DFT results

| crystal | space group | theory | phonon-limited resistivity at 300 K, with spin-orbit coupling [μΩ cm] | mean free path of electrons at 300 K, with spin-orbit coupling [nm] |
|---|---|---|---|---|
| rhombohedral LiPt$_2$Cu | R$\bar{3}$m, rhombohedral | phonons alone in PBEsol, at 300 K, with spin-orbit coupling | 5.65 | 18.7 |